Calculated properties

| Formula | Case | Method | Result |
|---|---|---|---|
| [Ta(NO₂)(OH)₄(H₂O)] (solvent: water) | distorted octahedral, singlet, ligand bound by 1 O; ligand, in any protonation state: nitrite | ωB97M-V/SMD//B3LYP-D4 with no outer waters | IAO charge on Ta 2.00 e; partial charge of the coordinated NO₂ group in the intrinsic atomic orbital basis -0.68 e; mean IAO partial charge on the OH ligands -0.38 e; aqua ligand charge (IAO) 0.19 e; q_IAO(most positive H) 0.443 e |
| [TaF₂(OH)₄]⁻ dissolved in water | singlet octahedral complex | ωB97M-V/SMD//B3LYP-D4 with no outer waters | IAO charge on Ta 2.06 e; mean partial charge per fluorine ligand in the intrinsic atomic orbital basis -0.59 e; mean IAO partial charge on the OH ligands -0.47 e; q_IAO(most positive H) 0.406 e |
| [TaOCl₂(OH)₃]²⁻(aq) | distorted octahedral structure, 2S + 1 = 1 | ωB97M-V/SMD//B3LYP-D4 with no outer waters | IAO charge on Ta 1.75 e; mean partial charge per chlorine ligand in the intrinsic atomic orbital basis -0.70 e; mean IAO partial charge on the OH ligands -0.51 e; IAO charge q(O) of the oxo group -0.82 e; q_IAO(most positive H) 0.385 e |
| [TaOCl(OH)₄]²⁻(aq) | distorted octahedral structure, 2S + 1 = 1 | ωB97M-V/SMD//B3LYP-D4 with no outer waters | IAO charge on Ta 1.82 e; IAO partial charge on coordinated Cl -0.77 e; mean IAO partial charge on the OH ligands -0.55 e; IAO charge q(O) of the oxo group -0.85 e; q_IAO(most positive H) 0.379 e |